Compound  Symmetry  Functional  Result
ScCo3Al2  P-3m1  PBEsol  compression modulus 170 GPa
(001) FeZn surface  No. 129  r2SCAN  γ_surf 1.3 J/m2
NaCu3Se2  No. 12  r2SCAN+rVV10  enthalpy of formation -0.4 eV/atom
Pu  No. 139  r2SCAN  magnetic moment per atom 0.0 μB/atom
TiTa2  I4/mmm  r2SCAN  G 40 GPa; Young's modulus (Y) 110 GPa
BeAl2SiN4  No. 121  r2SCAN  crystal density 3.25 g/cc; energy above the lowest-energy combination of other phases 50 meV/atom; atomisation energy per atom 5.82 eV/atom
Mg3Pt4Ga  No. 146  r2SCAN  magnetic moment per atom 0.0 μB/atom
Ba5V5O14  No. 164  r2SCAN  crystal density 5.57 g/cc; energy above the lowest-energy combination of other phases -2 meV/atom; atomisation energy per atom 6.03 eV/atom